Simulation summary

Calculations on the band of the antisymmetric deformation of CH3 bonded to two Mo and Pt (mixed with the antisymmetric deformation of CH3 bonded to Pt; the higher in wavenumber of 2 such; one mode per cell) at the reacting site after the step Pt(MeCp)Me3 → Pt(MeCp)Me2* + Me* on bare Mo(110) (1.1 nm² cell) with DFT-PBEsol (remark: not checked against measurements; other bonds also changed, which the equation doesn't show; the product may have lower forms) yield an infrared intensity (per cell, field normal to the surface) of 0.3 km/mol. Calculations on the reaction N-H* + ZnMe2 → N-ZnMe* + CH4 (first ligand exchange) on β-Si3N4(0001) with 6.0 NH2 and 6.0 NH per nm² (1.50 nm² cell) with r2SCAN+rVV10 yield a zero-point correction to the activation barrier (from the adsorbed state) of -0.12 eV, a zero-point correction to the transition-state energy (relative to the separated reactants) of -0.09 eV, a zero-point correction to the adsorption energy before reaction of 0.03 eV and a zero-point correction to the reaction energy (from the separated reactants to the separated products) of 0.00 eV. With DD-PBE0 on HSE06 geometries, we obtain for the Al_Si-S_O complex in α-quartz silicon dioxide (#154) (charge 0, spin 1/2, about C1 symmetry, nucleus: O with 1 Si at 1.59 Å and 1 Al at 1.69 Å, 3.01 Å from the atom with the most spin) an isotropic ¹⁷O hyperfine coupling a of -1.42 MHz, an axial ¹⁷O hyperfine coupling b (A∥ = a + 2b) of -2.48 MHz, a quadrupole coupling eQVzz/h of ¹⁷O of -3.97 MHz and a net spin on the atom (in its Voronoi cell) of 0.013 electrons. Calculations on interstitial F in Co (P63/mmc) (ferromagnetic, most stable site, F next to 6 Co) with RPBE yield a shortest F-Co distance of 2.03 Å and a distance of F from the nearest ideal Co site of 1.77 Å. Calculations on a Ga atom (bonded to 4 O; 2.49 Å from the defect) at interstitial H (charge -1; as a hydroxyl; nearest metals Zn at 2.5 Å, Ga at 2.5 Å, Zn at 2.6 Å, Zn at 2.7 Å and Zn at 3.0 Å) in amorphous Ga-Zn oxide (Ga:Zn = 1:2) with DFT-r2SCAN (remark: such values missed their lab check; a learned potential made the glass; metals trap two of the electrons, and in HSE06 such forms are almost never as stable as charge +1; includes a lasting rearrangement of the glass) yield a quadrupole coupling C_Q of ⁷¹Ga of 21.6 MHz and a field-gradient asymmetry η of 0.72. Calculations on the Al_Hf-H_i complex in o-hafnium dioxide (#29) (charge +1, spin 1/2, about C1 symmetry, nucleus: O with 2 Hf at 2.04 to 2.13 Å and 1 O at 2.29 Å, with the most spin) with DFT-HSE06 (remark: a lower, rearranged state exists; the electron may be partly the host's own) yield a net p spin on the atom (in its PAW sphere) of 0.530 electrons. With ωB97M-V/C-PCM//B3LYP-D4, we obtain for the aqueous cleavage of the In-P bond of InCl2(H2O)-PH2 (a cluster model of InP) by acid hydrolysis with H3O⁺ (3 further explicit waters, etchant at 1 mol/L, hydrolysis) (remark: this method missed its lab check; the change with temperature is unreliable; the metal has fewer neighbors than in many solids, so may react far more easily than its film; the metal may hold too few waters; ωB97M-V's barriers on metals are below measured ones) a log10 of the Eyring rate per bond in s⁻¹ (80 °C, 1 mol/L of etchant) of 2.4 and a log10 of the Eyring rate per bond in s⁻¹ (160 °C, 1 mol/L of etchant) of 2.5. Calculations on Th diffusion along the Σ9 (114)[1-10] symmetric tilt grain boundary in fcc Ir with RPBE (remark: the same calculation in r2SCAN missed its lab check) yield a segregation energy from its most stable site in bulk Ir (negative if bound) of -3.23 eV. Calculations on Si on Al's site next to Si on Al's site in theta-Al2O3 (C2/m) (charge -1, spin 1/2, on the Al site with 4 O at a mean 1.77 Å and the Al site with 6 O at a mean 1.93 Å, about Cs symmetry) with DFT-HSE06 (remark: this charge is never the stable one) yield a net spin on all the Al atoms of 0.34 electrons, a net spin on all the O atoms of 0.37 electrons and a net spin on all the Si atoms of 0.29 electrons. With ωB97X-D3(BJ), we obtain for gaseous P(NH2)(NHtBu)2⁺ (doublet, cation of: aminobis(tert-butylamino)phosphine) a Hirshfeld charge on the P atom of 0.45 e, a Hirshfeld charge on the amido ligand of 0.12 e, a Hirshfeld charge on each tert-butylamido ligand of 0.22 e, a Hirshfeld spin population on the P atom of 0.47, a Hirshfeld spin population on the amido ligand of 0.14 and a Hirshfeld spin population on each tert-butylamido ligand of 0.20. Calculations on the band of the Si-C stretch of CH3 bonded to Si (one mode per cell) at the reacting site after the step SiH3CH3(g) → SiH2CH3* + H* (at the two atoms of one dimer (bare Si and bare Ge)) on pristine Si(001)(2×1) (cell covering 2.4 square nanometres) with r2SCAN+rVV10 (remark: not checked against measurements; the product may have lower forms) yield an infrared intensity (per cell, field normal to the surface) of 12 km/mol. With RPBE on r2SCAN geometries, we obtain for Ir migration by the vacancy mechanism in WC (P-6m2) (on W's site, paired with a vacancy of W) (remark: not checked against measurements; activation energies built on it missed their lab check) a migration barrier (within the (001) plane) of 4.03 eV, a upper bound on the migration barrier (in all three dimensions) of 4.23 eV and a top of the highest hop in which the guest moves (above the lowest guest-vacancy pair) of 4.03 eV. With r2SCAN+rVV10, we obtain for a surface Ge atom (bonded to 3 Ge, and to Hf of the adsorbate; 0.3 Å above the adsorbate-free surface's top heavy atom) beside the adsorbed product of the step Ge-H* + Hf(NMe2)4 → Ge-Hf(NMe2)3* + HNMe2 on hydrogen-passivated Ge(111) surface with one H per outermost Ge atom (θ = 0.80 nm⁻²) (remark: the product may have lower forms) a shortest bond length Ge-Ge of 2.46 Å, a longest bond length Ge-Ge of 2.47 Å and a bond length Ge-Hf (to the adsorbate) of 2.80 Å. Calculations on an O atom (bonded to 1 In and 3 Zn; 2.95 Å from the defect) at interstitial H (charge +1; as a hydroxyl; nearest metals Zn at 2.2 Å, Zn at 2.5 Å, In at 2.6 Å, In at 2.6 Å and In at 2.8 Å) in In-Zn-O in the amorphous phase (In:Zn at. ratio 1:2) with LAK on r2SCAN geometries (remark: such values missed their lab check; a learned potential made the glass) yield a quadrupole coupling C_Q of ¹⁷O of 2.23 MHz. Calculations on a hexagonal wurtzite Zn0.67Mg0.33O(0001) slab between the C-terminated (111) surfaces of two TiC electrodes shorted together (single-domain film of 8 cation layers, zigzag-chain ordering of the minority cation, NaCl-type TiC coherently strained to the film) with PBEsol with a finer k-mesh on r2SCAN+rVV10 geometries (remark: the same calculation in HSE06 missed its lab check; the electrode is strained by up to 6.1%; an electrode reconstructed; an interface reacted; a band edge may be pinned at the Fermi level) yield an electron barrier (interface that the polarization points away from) of 1.09 eV, an electron barrier (interface that the polarization points toward) of -0.02 eV, a hole barrier (interface that the polarization points away from) of 0.56 eV and a hole barrier (interface that the polarization points toward) of 1.67 eV. With HISS, we obtain for the N_O defect in hafnium orthosilicate (HfSiO4) (#141) (overall spin moment 1 μB when the defect charge is 0, 0 μB when it is -1) (remark: such values missed their lab check) a vertical emission energy if radiative (electron capture at charge 0) of 3.50 eV, a vertical photoionization energy (electron release from charge -1) of 6.21 eV, a vertical emission energy if radiative (hole capture at charge -1) of 2.00 eV and a vertical photoionization energy (hole release from charge 0) of 4.71 eV. With ωB97M-V/SMD//B3LYP-D4, we obtain for the aqueous oxidation of the Si-Si bond of SiH(OH)-Si on an edge of a ten-atom cage cut from silicon and capped with H, as on a (100) face (a cluster model of silicon) by H2SO5 (3 further explicit waters, etchant at 1 mol/L, its parts already together, multistep oxidation) (remark: this method missed its lab check) a gas-phase electronic part of the Gibbs energy barrier at 25 °C of 16.3 kJ/mol, a continuum solvation part of the Gibbs energy barrier at 25 °C of 28.0 kJ/mol, a zero-point part of the Gibbs energy barrier at 25 °C of 0.7 kJ/mol, a thermal enthalpy part of the Gibbs energy barrier at 25 °C of -1.5 kJ/mol and an entropic (-TΔS) part of the Gibbs energy barrier at 25 °C of 60.5 kJ/mol. Calculations on the Ca_Al-O_N complex in wurtzite aluminum nitride (#186) (global-minimum configuration found for each charge state) with DFT-r2SCAN (remark: not checked against measurements) yield a relaxation volume (charge +1, Fermi level at the valence band top) of 10.5 Å³, a relaxation volume (charge +1, Fermi level at the conduction band bottom) of 17.2 Å³, a slope of the formation energy with tensile biaxial strain in the (001) plane (charge +1, Fermi level at the valence band top) of -154 meV/%, a slope of the formation energy with tensile strain under uniaxial stress along [100] (charge +1, Fermi level at the valence band top, minimum over orientations) of -66 meV/% and a slope of the formation energy with tensile strain under uniaxial stress along [100] (charge +1, Fermi level at the valence band top, maximum over orientations) of -35 meV/%. With DFT-PBEsol, we obtain for diffusion of the pair of substitutional B and a vacancy on Si sites along the (101) twin boundary in C54 TiSi2 (with a the shortest axis and c the longest) (remark: not checked against measurements) a segregation energy from the same defect in bulk TiSi2 (negative if bound) of -1.58 eV. Calculations on Al-site Cu in the Σ5 (210)/[001] symmetric tilt GB of NiAl with the CsCl structure (1.36 solutes per nm² of boundary) with DFT-r2SCAN (remark: not checked against measurements) yield a segregation energy from the same sort of site in bulk NiAl (negative if bound) (most stable site) of -0.13 eV. Calculations on one H2 molecule on free-standing pristine monolayer 1H-MoS2 with r2SCAN+rVV10 (remark: r2SCAN+rVV10 missed its lab check on the few such cases measured; assumes that the spin changes freely; the gas bonds to the opening on its way, and may stay there; the molecule splits and forms again on the way) yield a barrier to pass through the sheet from its physisorption well of 4.35 eV. With r2SCAN-D4//ωB97X-D3(BJ), we obtain for an intermediate of the gas-phase ligand exchange Ga(CH3)3 + Al(N(CH3)2)3 → Ga(N(CH3)2)(CH3)2 + Al(N(CH3)2)2(CH3) (singlet state, old and new bonds both present) (remark: not checked against measurements) an enthalpy at 298 K relative to the separated reactants of -112.1 kJ/mol. Calculations on the gas-phase GeH2Cl2···AlH3 adduct formed prior to ligand exchange to GeH3Cl and AlH2Cl (singlet spin state) with ωB97X-D3(BJ) yield a Ge-Cl distance (bond that the reaction breaks) of 2.20 Å, a Ge-Cl Mayer bond order (bond that the reaction breaks) of 0.82, a Al-H distance (bond that the reaction breaks) of 1.61 Å, a Al-H Mayer bond order (bond that the reaction breaks) of 0.82, a Ge-H distance (bond that the reaction forms) of 2.52 Å and a Ge-H Mayer bond order (bond that the reaction forms) of 0.12. Calculations on a surface Al atom (bonded to 6 Al, and to N of the adsorbate; 0.7 Å above the adsorbate-free surface's top heavy atom) beside intact adsorbed SiMe2(NMe2)2 on bare Al(111) (coverage 0.91 per nm²) with PBEsol ΔSCF on r2SCAN+rVV10 geometries (remark: its lab check passed, but had no case like this) yield a core-level Al 2p3/2 binding energy (from the Fermi level, calibrated to one measured line) of 73.15 eV and a core-level Al 2p3/2 binding-energy shift (relative to the substrate's own line) of 0.51 eV. Calculations on As on C's site next to interstitial H in C (Fd-3m) (net spin 0 μB at charge +2 and 1 μB at charge +1) with HISS (remark: the pair isn't bound at some charges) yield a mass-weighted displacement ΔQ between the charge states (+2/+1) of 1.50 amu^½ Å and a largest displacement of an atom between the charge states (+2/+1) of 0.60 Å. With PBEsol on r2SCAN geometries, we obtain for dissolved Bi in Au (Fm-3m) (remark: the same calculation in r2SCAN missed its lab check on differences between solutes) an equilibrium activation energy of diffusion by vacancies, from its most stable site of 1.04 eV. With r2SCAN-D4/SMD//B3LYP-D4, we obtain for the aqueous cleavage of the Si-H bond of Si(SiH3)2(OH)-H (a cluster model of silicon) by HF2⁻ with NH4⁺ (3 further explicit waters, etchant at 1 mol/L, its parts already together, associative path) (remark: this method missed its lab check) a Gibbs energy barrier at 25 °C (largest rise from the reactants or any minimum reached first) of 55.6 kJ/mol and a log10 of the Eyring rate per bond in s⁻¹ (25 °C, 1 mol/L of preassociated etchant) of 3.1. Calculations on the gas-phase insertion reaction of SiF2 with BBr3 giving BBr2SiBrF2 with ωB97X-D3(BJ) yield a Hirshfeld charge on the B in the product of 0.02 e and a Hirshfeld charge on the Si in the product of 0.40 e. With DFT-r2SCAN, we obtain for cleavage on the (10-10) plane of MoP (P-6m2) (WC-type structure, cut between atomic planes 1.87 Å apart, with P outermost on one side and Mo on the other) a density of broken bonds of 19.4 per nm² and a longitudinal elastic stiffness along the plane's normal of 366 GPa. With DFT-r2SCAN, we obtain for an In atom (bonded to 6 O; 3.99 Å from the defect) at an O vacancy (charge 0; the missing O was bonded to 1 In and 3 Zn; nearest metals In at 1.4 Å, Zn at 1.9 Å, Zn at 2.0 Å, Zn at 2.2 Å and Zn at 3.2 Å) in non-crystalline In–Ga–Zn oxide with [In]:[Ga]:[Zn] = 2:1:3 (remark: such values missed their lab check, which had only other elements; a learned potential made the glass) a quadrupole coupling C_Q of ¹¹⁵In of 130 MHz and a field-gradient asymmetry η of 0.42. Calculations on a single Al adatom on monolayer 1T-HfS2 (unreacted with the surface) with HSE06+D3(BJ)//r2SCAN+rVV10 (remark: the same calculation in r2SCAN+rVV10 missed its lab check; the program warned about an electronic state) yield a binding energy against the free atom (positive if bound) of 2.40 eV. With r2SCAN+rVV10, we obtain for the reaction Ga(CH3)3(g) + H* → Ga(CH3)2* + CH4(g) (exchange with a surface group; the molecule's C atom bonds to the surface group's H atom, and the rest of the molecule stays on the surface) at a surface N adatom on GaN(0001)-(2×2):H with N adatoms (cell cross-section 1.05 nm² parallel to the surface) (remark: not checked against measurements) an adsorption energy before reaction (negative if bound) of -0.60 eV.